Calculated properties

- Ba0.5Sr0.5Hf0.25Sn0.75O3/KTaO3 on KTaO3(001): a dielectric-dependent hybrid + spin-orbit coupling valence band step from KTaO₃ to Ba₀.₅Sr₀.₅Hf₀.₂₅Sn₀.₇₅O₃ -0.245 eV, calculated band gap E_g of Ba₀.₅Sr₀.₅Hf₀.₂₅Sn₀.₇₅O₃ 5.220 eV, calculated band gap E_g of KTaO₃ 3.775 eV
- film of CoSn(0001) (P6/mmm) on Sr₃P₂O₈(0001) (R-3m): r²SCAN+rVV10 with HSE06 band edges (remark: this method failed a lab check: a barrier's change between two metals on one substrate) n-SBH 4.55 eV, p-SBH 2.98 eV
- PtSeTe/HfNI bilayer: r²SCAN+rVV10 interface binding energy 14.31 meV/Å², separation between the two sheets 3.88 Å, interfacial dipole 0.103 eV
- diamond(110)/Mg interface: r²SCAN with HSE06 band edges (remark: this method failed its lab check) n-SBH 3.94 eV, p-SBH 1.36 eV [lab value: Mg on C (diamond): Schottky barrier for holes 0.94 eV ((001) face, hydrogen-terminated surface, I-V)]
- Fe(110) (Im-3m) on BaF₂(110) (Fm-3m): r²SCAN+rVV10 shortest interfacial contact distance 2.14 Å, interfacial dipole 3.00 eV
- c-BN(001)/ErAu₂ interface: DFT (r2SCAN) interface energy E_int 3.86 J/m²
- 6H-SiC(000-1)/NbAl₃ interface: r²SCAN with HSE06 band edges (remark: this method failed its lab check) n-SBH 1.96 eV, p-SBH 0.95 eV
- AgSbF₆(110) (Ia-3) with a Si(110) (Fd-3m) overlayer: r²SCAN+rVV10 with HSE06 band edges valence band step from AgSbF₆ to Si 1.92 eV, conduction band step from AgSbF₆ to Si -0.30 eV
- B-type pentoxide-type Ta₂O₅(100) covered by Sb(0001): r²SCAN+rVV10 separation between the metal and substrate slabs 2.90 Å
- PtGe2 on InAlP2(110): DFT (r2SCAN) interface energy E_int 0.54 J/m²
- film of Ti₃Al(10-10) (P6₃/mmc) on BAs(110) (F-43m): r²SCAN+rVV10 with HSE06 band edges (remark: this method failed a lab check: a barrier's change between two metals on one substrate) n-SBH 0.88 eV, p-SBH 0.88 eV
- amorphous Zr0.9Si0.1O2 on GaP: r²SCAN with hybrid band edges (remark: a learned potential made the glass; this method failed its lab check) conduction band offset (Zr₀.₉Si₀.₁O₂ minus GaP) 1.093 eV, valence band offset (barrier for holes from GaP into Zr₀.₉Si₀.₁O₂) 2.37 eV